Q: What does DFT (PBE) give for In3PAs2 [Imm2]?
A: The formation energy is -0.24 eV/atom.

Q: What does r²SCAN+rVV10 give for SnPb₂CGe₂ [I4̄m2, tetragonal] (remark: doubtful: it includes the strain energy of another functional's geometry)?
A: The formation energy is 0.68 eV/atom.